Young's modulus: calculated and measured

### Ta2AlC MAX phase (P63/mmc)
| source | value | notes |
|---|---|---|
| expt. | 292 GPa | 211 MAX phase |
| HSE | 320 GPa | calculated |
| rVV10 | 298 GPa | calculated |
| r²SCAN | 321 GPa | calculated |
| RPBE | 297 GPa | calculated |
| optB86b-vdW | 311 GPa | calculated |
| GGA-PBEsol | 323 GPa | calculated |
| DFT-LDA | 333 GPa | calculated |
| revTPSS | 326 GPa | calculated |

### Mg17Al12 (I-43m)
| source | value | notes |
|---|---|---|
| expt. | 71.9 GPa | - |
| expt. | 75.8 GPa | β, precipitate in AZ 61 alloy, 4 mN peak load, nanoindentation |
| r²SCAN | 69.6 GPa | calculated |

### 3C-Ag
| source | value | notes |
|---|---|---|
| expt. | 78 GPa | approximate |
| expt. | 79 GPa | fcc |
| expt. | 81 GPa | fcc, 293 K |
| revPBE | 67.03 GPa | calculated |
| r2SCAN+D3 | 90.4 GPa | calculated |
| HSE | 71.2 GPa | calculated |
| rSCAN | 84.37 GPa | calculated |
| vdW-DF3-opt2 | 84.6 GPa | calculated |
| r²SCAN | 81.58 GPa | calculated |
| GGA-PBEsol | 95.97 GPa | calculated |
| GGA-PBE | 75.06 GPa | calculated |

### rock-salt NaF
| source | value | notes |
|---|---|---|
| expt. | 77 GPa | cubic, polycrystal, 293 K |
| DFT-LDA | 92.64 GPa | calculated |
| MACE-MPA-0 (machine-learned potential) | 67.52 GPa | calculated |
| r²SCAN | 87.6 GPa | calculated |
| GGA-PBEsol | 78.98 GPa | calculated |
| AM05 | 72.9 GPa | calculated |
| vdW-DF2 | 80.9 GPa | calculated |
| HSE | 80 GPa | calculated |
| GGA-PBE | 72.7 GPa | calculated |